Compound & Symmetry & Case & Method & Ionization potential [eV] \\
\hline
HfZr2SnS8 & Cm & sheet, 1 layer & r2SCAN+rVV10 & 6.9 \\